Simulation summary

a free-standing (111) film of 5 cation layers cut from polar orthorhombic (Pca21) Hf0.5Zr0.5O2, polar axis c, Hf and Zr in alternate planes, at +1.5% biaxial strain, with 1 × (OH⁻ added on the positive face and H⁺ added on the negative face) per 47 Å² cell | r2SCAN+rVV10 (remark: not checked against measurements) | change from the bulk in the spacing between cation layers 1 and 2 (counted from the polarization's positive face): 0.6 % | change from the bulk in the spacing between cation layers 2 and 3 (counted from the polarization's positive face): -0.3 % | change from the bulk in the spacing between cation layers 3 and 4 (counted from the polarization's positive face): 0.1 % | change from the bulk in the spacing between cation layers 4 and 5 (counted from the polarization's positive face): -0.4 %
hydroxylated α-Al2O3 (0001) facet with bridge-bonded OH at a surface concentration of 15.3/nm², Cl atom (bonded to Al; accepting 2 H bonds from O; one of 2 alike) of intact adsorbed AlMeCl2, adsorbed at an areal density of 0.73/nm² | PBEsol ΔSCF on r2SCAN+rVV10 geometries (remark: its lab check passed, but had no case like this) | core-level Cl 2p3/2 binding energy (from the vacuum level of the adsorbate-free surface, calibrated to one measured line): 203.45 eV
La,Gd-codoped polar orthorhombic (Pca2_1) Hf0.5Zr0.5O2 with La on 3.12% and Gd on 3.12% of the cation sites and compensating vacancies on 1.56% of the O sites, fully relaxed, single Hf15Zr15LaGdO63 SQS | r2SCAN+rVV10 | volume per cation site: 33.98 Å³ | mean polar displacement of the anions from their fluorite sites: 0.280 Å
cubic InP (indium monophosphide) (F-43m), Sn substituting for P at an intrinsic stacking fault (ISF) on (111), in the q = -1 charge state | HSE06 on r2SCAN geometries (VASP) (remark: not checked against measurements; uncertain by about 0.005 eV from the potential step across the fault) | segregation energy (on the site nearest the fault plane, negative if bound, from the side of the polar fault on which the guest's energy is lower): 0.018 eV | segregation energy (on the lowest site near the fault, negative if bound, from the side of the polar fault on which the guest's energy is lower): 0.004 eV